We ran the study of doping limits (r2SCAN, against HSE06's band edges) on Sm3GaS6 in Cmc21, No. 36 and found that its n-type doping limit below the conduction band minimum is 0.142 eV and its p-type doping limit relative to the valence band maximum is 0.34 eV.